Simulation summary

LaAg3Ti4O12 (Im-3) was studied in DFT (r2SCAN), where its L* equals 59, its CIELAB a* equals 3, its CIE 1976 b* coordinate equals 5 and its chroma C* equals 6.